Computed values

Formula  Symmetry  Case  Theory  Remark  Principal ⁹¹Zr hyperfine value (smallest in size) [MHz]  Principal ⁹¹Zr hyperfine value (middle in size) [MHz]  Principal ⁹¹Zr hyperfine value (largest in size) [MHz]
monoclinic O₂Zr  P2₁/c  pair made of a C atom occupying an O lattice site and an O-site vacancy, charge +1, spin 1/2, on the O site with 4 Zr at a mean 2.21 Å and the O site with 3 Zr at a mean 2.09 Å, about C1 symmetry, nucleus: Zr with 6 O at 2.06 to 2.32 Å and 1 C at 2.39 Å, 2.39 Å from the atom with the most spin  hybrid DFT (HSE06)  this charge is never the stable one; the isotropic part is numerically unsure by about 3 MHz; the isotropic part lacks core polarization  -12.2  -14.4  -30.8